r²SCAN+rVV10//rev-vdW-DF2 predicts that the reaction CH2CH(CH2)O* → CH2CH(CH)O* + H* on Ir(211) (remark: not checked against measurements) has a reaction energy (each species adsorbed separately) of -0.69 eV. optB88-vdW//rev-vdW-DF2 predicts that Si3H8* dissociation into SiH3SiH2* and SiH3* on the Ni/Si-terminated NiSi(111) surface (remark: not checked against measurements) has a reaction energy (each species adsorbed separately) of -1.42 eV. rev-vdW-DF2 gives BF3* → BF2* + F* on Mo(111) (remark: not checked against measurements) a reaction energy (each species adsorbed separately) of 0.18 eV. rev-vdW-DF2//r²SCAN+rVV10 predicts that the reaction O-H* + BuCCH → O-(BuCCH·H)* (BuCCH = 1-hexyne) on methylated amorphous SiO2 (a model of SiOCH), with 2.8 Si-CH3 and 1.4 OH per nm² (1.45 nm² cell) (remark: not checked against measurements; one patch of a glass that a learned potential made; the slab may have a lower form) has a reaction energy (from the separated reactants to the adsorbed products) of -1.72 eV. r²SCAN+rVV10//rev-vdW-DF2 predicts that the reaction Mo(cyclo[CCHCHCHCHCH])* → Mo* + cyclo[CCHCHCHCHCH]* on Mo/N-terminated β-Mo2N(001) (remark: this method puts whole depositions too far uphill) has a reaction energy (each species adsorbed separately) of 0.38 eV. ωB97M-V//r²SCAN+rVV10 gives the reaction O-H* + HfCl4 → O-HfCl3* + HCl (first ligand exchange) on hydroxylated bixbyite In2O3(111) surface with a bridging OH density of 3.4 nm⁻² (periodic surface cell, 1.78 nm²) (remark: not checked against measurements; other bonds change too) a reaction energy (from the separated reactants to the separated products) of -1.10 eV, a reaction energy (from the separated reactants to the adsorbed products, before desorption) of -1.49 eV and a desorption energy of the gaseous product of 0.39 eV. rev-vdW-DF2 gives the reaction HiPr-amd* → iPr-amd* + H* on Co/Si-terminated CoSi2(110) (HiPr-amd: N,N'-diisopropylacetamidine, iPr-amd: N,N'-diisopropylacetamidinate) (remark: not checked against measurements) a reaction energy (each species adsorbed separately) of -0.16 eV. r²SCAN+rVV10//rev-vdW-DF2 predicts that SiH2Cl_ads → SiH2_ads + Cl_ads on silicon-terminated Mo3Si(110) (remark: not checked against measurements) has a reaction energy (each species adsorbed separately) of -0.10 eV. RPBE//rev-vdW-DF2 gives the splitting of surface-bound BOC(CH3)(CHC(CH3)(O)) into surface-bound acac and one B adatom on the (111) face of Rh (acac: acetylacetonate) (remark: not checked against measurements) a reaction energy (each species adsorbed separately) of 1.04 eV. r²SCAN+rVV10 predicts that the reaction Ti(NMe2)4 → Ti(NMe2)3* + NMe2* (Ti(NMe2)4 = tetrakis(dimethylamido)titanium) on bare Co(0001) surface (simulation cell cross-section 0.84 nm²) (remark: not checked against measurements) has a reaction energy (from the separated reactants to the adsorbed products) of -2.21 eV. optB88-vdW//rev-vdW-DF2 gives SiH3F_ads → SiH2F_ads + H_ads on silicon-terminated Mo5Si3(110) (remark: not checked against measurements) a reaction energy (each species adsorbed separately) of -0.74 eV. r²SCAN+rVV10//rev-vdW-DF2 gives the reaction SiHI* → SiH* + I* on Si-terminated C49-TiSi2(021) (axes a < c < b) (remark: not checked against measurements) a reaction energy (each species adsorbed separately) of -0.82 eV. optB88-vdW//rev-vdW-DF2 predicts that the reaction of adsorbed SiN(CH3)2 with adsorbed H to form adsorbed HN(CH3)2 and adsorbed Si on Si-terminated IrSi(011) (indexed with b < a < c) (remark: not checked against measurements) has a reaction energy (each species adsorbed separately) of -0.08 eV. optB88-vdW//rev-vdW-DF2 predicts that SiO* → O* + Si* on Al-terminated Al3Ti(110) (remark: not checked against measurements) has a reaction energy (each species adsorbed separately) of -0.83 eV. RPBE//rev-vdW-DF2 gives the NO(a) → N(a) + O(a) dissociation step on the Al/Rh-terminated RhAl(110) facet (remark: not checked against measurements) a reaction energy (each species adsorbed separately) of -1.68 eV. r²SCAN+rVV10//rev-vdW-DF2 predicts that the reaction AlH(N(CH3)3)* → Al(N(CH3)3)* + H* on Al-terminated γ-TiAl(110) (remark: this method puts whole depositions too far uphill; the slab's lower magnetic state isn't used) has a reaction energy (each species adsorbed separately) of -0.37 eV. r²SCAN+rVV10 predicts that the reaction N-H* + MoCl5 → N-MoCl4* + HCl at a full inhibitor layer of benzotriazole (bound by benzotriazole + NH2* → C6H4N3* + NH3; 3.4 per nm²), less one molecule per cell, on amorphous Si3N4 with surface densities of 4.3 NH2 and 4.3 NH per nm² (simulation cell cross-section 1.16 nm²) (remark: not checked against measurements; its edge-sharing tetrahedra may be unusually reactive; one patch of a glass that a learned potential made; the slab has a lower form) has a reaction energy (from the separated reactants to the separated products) of -0.13 eV. r²SCAN+rVV10//rev-vdW-DF2 gives CH3NH* → CH3N* + H* on Ru(10-11) (remark: not checked against measurements) a reaction energy (each species adsorbed separately) of -0.88 eV. r²SCAN+rVV10 gives the reaction SiMe3(NHSiMe3) → C6H18NSi2* + H* (by C-H scission, with the H going to the surface's N; SiMe3(NHSiMe3) = hexamethyldisilazane) on clean TiN(100) (simulation cell cross-section 1.16 nm²) (remark: not checked against measurements) a reaction energy (from the separated reactants to the adsorbed products) of -0.17 eV. rev-vdW-DF2 predicts that the reaction Mo(CH3NCH2)(N(CH3)2)* → Mo(N(CH3)2)* + CH3NCH2* on Si-terminated hexagonal MoSi2(10-11) (remark: this method puts whole depositions too far uphill) has a reaction energy (each species adsorbed separately) of -0.33 eV. RPBE//rev-vdW-DF2 predicts that the surface step CH2NH(ads) → CH2N(ads) + H(ads) on CsCl-structured RuSi(110) with mixed Ru/Si termination (remark: not checked against measurements) has a reaction energy (each species adsorbed separately) of -0.20 eV. RPBE//rev-vdW-DF2 predicts that the reaction CH3C(CH2)CH3* → CH3C(CH2)CH2* + H* on Al-terminated RuAl(100) precovered with 1.9 tmm per nm² (1.07 nm² cell, tmm: trimethylenemethane) (remark: not checked against measurements) has a reaction energy (each species adsorbed separately) of -0.35 eV. RPBE//rev-vdW-DF2 predicts that the reaction Ta(NH3)Br3* → TaBr3* + NH3* on N-terminated ε-TaN(10-11) (remark: this method puts whole depositions too far uphill) has a reaction energy (each species adsorbed separately) of -0.44 eV. RPBE//rev-vdW-DF2 gives CH2NH2* → CH2NH* + H* on Co/Si-terminated CoSi(100) (remark: not checked against measurements) a reaction energy (each species adsorbed separately) of 0.11 eV. optB88-vdW//r²SCAN+rVV10 gives the reaction O-H* + HfI4 → O-HfI3* + HI on a-MoO3 surface (4.1 OH nm⁻²) representing the native oxide of molybdenum (simulation cell cross-section 1.46 nm²) (remark: not checked against measurements; a structure isn't fully relaxed; one patch of a glass that a learned potential made) a reaction energy (from the separated reactants to the separated products) of -0.83 eV and a desorption energy of the gaseous product of 0.49 eV. r²SCAN+rVV10//rev-vdW-DF2 gives CNH2* → CNH* + H* on Al/Ir-terminated IrAl(110) (remark: not checked against measurements) a reaction energy (each species adsorbed separately) of -0.16 eV. r²SCAN+rVV10//rev-vdW-DF2 gives Cp–SiI bond scission in adsorbed cyclo[CH(SiI)CHCHCHCH] on Ni-terminated δ-Ni2Si(100) (both fragments adsorbed, axes b < a < c) (remark: not checked against measurements; a bond is so stretched that an adsorbate may be little more than its pieces) a reaction energy (each species adsorbed separately) of 0.02 eV. rev-vdW-DF2//r²SCAN+rVV10 gives the reaction SiH3* → SiH2* + H* (decomposition of an adsorbed fragment; the group's H moves to a surface Si atom that is three or more bonds from its site, and its Si atom bonds to a surface Si atom that is bonded to its site) at the two atoms of one dimer (Si-SiH3 and Si-H) on otherwise clean Si(001)-2×1 with one C atom in the nearest top site of the same kind that isn't bonded to the site (periodic surface cell, 2.36 nm²) (remark: not checked against measurements; a bare dimer is flat rather than buckled in some state; its electronic state is in doubt; other bonds change too; the product isn't quite the equation's) a reaction energy of 1.00 eV. optB88-vdW//r²SCAN+rVV10 predicts that the reaction Hf(NMe2)4 → Hf(NMe2)3* + NMe2* (Hf(NMe2)4 = tetrakis(dimethylamido)hafnium) at a full inhibitor layer of p-toluidine (bound by toluidine → C7H8N* + ½ H2; 2.0 per nm²) on bare W(110) surface (simulation cell cross-section 1.48 nm²) (remark: not checked against measurements; other bonds change too; the inhibitors move aside, over an unknown barrier) has a reaction energy (from the separated reactants to the adsorbed products) of -0.59 eV. rev-vdW-DF2//r²SCAN+rVV10 predicts that the reaction O-H* + MoCl5 → O-MoCl4* + HCl at a full inhibitor layer of (dimethylamino)trimethylsilane (bound by SiMe3(NMe2) + H* → SiC3H9* + C2H7N; 2.5 per nm²), less one molecule per cell, on amorphous Si2N2O (1.7 NH2/nm², 3.4 OH/nm², 3.4 NH/nm²) (simulation cell cross-section 1.18 nm²) (remark: not checked against measurements; its edge-sharing tetrahedra may be unusually reactive; one patch of a glass that a learned potential made; the slab has a lower form) has a reaction energy (from the separated reactants to the adsorbed products) of -1.15 eV and a reaction energy (from the separated reactants to the separated products) of -0.77 eV. RPBE//rev-vdW-DF2 gives cyclo[CH2CH2CH2CHCHCH]* → chd* + H* on Ni(111) (chd: 1,3-cyclohexadiene) (remark: not checked against measurements) a reaction energy (each species adsorbed separately) of 0.13 eV. ωB97M-V//r²SCAN+rVV10 gives the reaction O-H* + Hf(NEtMe)4 → O-Hf(NEtMe)3* + HNEtMe (Hf(NEtMe)4 = tetrakis(ethylmethylamido)hafnium) at a full inhibitor layer of (dimethylamino)trimethylsilane (bound by SiMe3(NMe2) + H* → SiC3H9* + C2H7N; 2.5 per nm²) on a-HfO2 slab with 6.7 surface OH per nm² (simulation cell cross-section 1.19 nm²) (remark: not checked against measurements; a surface atom is drawn up, over an unknown barrier; one patch of a glass that a learned potential made) a reaction energy (from the separated reactants to the adsorbed products) of -0.53 eV.